Calculated properties

Crystal  Space group  System  Method  Remark  Result
orthorhombic Cu1 Pt1 Sb1(001) slab  Cmce  12.9 Å thick film  HISS  -  D(E) averaged from about 0.2 eV below to about 0.2 eV above E$_{F}$ 0.403 states/eV per atom
trigonal As4 Ca3 Cu2 Ni2  P$\bar{3}$m1  neutral Cu-on-As antisite defect (CuAs) (4-fold site), supercell size: 33 atoms  DFT (LDA)  -  D(E) averaged from about 0.4 eV below to about 0.4 eV above E$_{F}$ 0.404 states/eV per atom
orthorhombic O2 Se1  P2$_{1}$2$_{1}$2$_{1}$  S replacing Se (SSe), 1/8 substitution  rVV10  -  calculated largest energy gap near the Fermi level 2.778 eV; calculated occupied-unoccupied gap 2.778 eV
Pb8Sn2S8TeSe  Amm2  -  revTPSS  doubtful: it includes the strain energy of another functional's geometry  E$_{mix}$ (ref. Pb$_{4}$SnS$_{4}$Se and Pb$_{4}$SnS$_{4}$Te, both I4mm) 8.203 meV per atom